Simulation summary

| Formula | Symmetry | System | Theory | Remark | Result |
|---|---|---|---|---|---|
| MgCaS2 | R-3m, No. 166 | - | PBEsol | without LO-TO splitting | maximum zone-center phonon frequency (no LO-TO splitting) 313 cm⁻¹ |
| WMoSi4 | P4/mmm, No. 123 | - | PBEsol | - | density of states within about 0.4 eV of the Fermi energy 0.126 states/eV per atom; highest phonon frequency at q = 0 for the cell used in the calculation 444.3 cm⁻¹ |
| NbCoSi | F-43m, No. 216 | - | PBEsol+DMFT | - | max. long-lived d moment (PM state) 0.044 μB; largest instantaneous d-electron local moment 1.716 μB |
| B2NP | P3m1 | -1.5% biaxial strain in the (11-20) plane | MN15-L | doubtful: the gap is so narrow that the bands may be crossed or inverted | theoretical energy gap 0.12 eV |
| c-sodium thioantimonate | - | - | HSE06 | - | ΔH_f -0.84 eV per atom |
| ZnAl4As4S | R3m, No. 160 | using the ZnGa4As4S cell parameters | r²SCAN+rVV10 | - | theoretical energy gap 1.73 eV |
| Ca6InGaO2 | Fm-3m | at 4 GPa | r2SCAN | - | cell length a 9.429 angstrom; ρ 3.621 g/cc; average nearest-neighbour interatomic distance 2.552 angstrom; shortest Ca–neighbor distance in the first coordination shell 2.357 angstrom; largest Ca–ligand distance in the first coordination shell 2.357 angstrom; (V − V_0)/V_0 -6.159 % |
| Au2Ge2BiSb | Pm, No. 6 | - | TM | doubtful: it includes the strain energy of another functional's geometry | ΔH_f 0.10 eV per atom |
| ZrTi2Si6 | C222, No. 21 | - | PBEsol | - | θ_D^el 671.8 K |
| Ta2HfSi2C5 | P3m1 | - | HSE06 | - | theoretical energy gap 0.00 eV |
| In2Ga2S3Se | Cm, No. 8 | +3% (100) biaxial strain | rVV10 | without LO-TO splitting | maximum zone-center phonon frequency (no LO-TO splitting) 294 cm⁻¹ |
| Ru2AlGa | P4/mmm, No. 123 | - | PET-OMat-S (machine-learned potential) | - | ΔH_f -0.45 eV per atom |
| RbTlSe | R3m, No. 160 | - | HSE06 | - | θ_D^el 106.0 K |
| Lu4NO3 | Pm-3m, No. 221 | - | SevenNet-0 (machine-learned potential) | - | V/N 12.7 Å3/atom |
| Ni2CuIn | P4/mmm, No. 123 | - | PBEsol | - | lowest zone-centre optic mode frequency (negative when imaginary) 125.9 cm⁻¹; basal-plane resistivity due to electron-phonon scattering at 300 K 10.06 uOhm cm; phonon contribution to the c-axis resistivity at 300 K 4.923 uOhm cm; e-ph coupling constant 0.118; conduction-electron mean free path at 300 K 21.86 nm |
| MgMnPt2 | Pmmm | +2.25% uniaxial strain along [110], other dimensions held | r2SCAN | - | average nearest-neighbour interatomic distance 2.739 angstrom; shortest Mg–neighbor distance in the first coordination shell 2.739 angstrom; largest Mg–ligand distance in the first coordination shell 3.003 angstrom |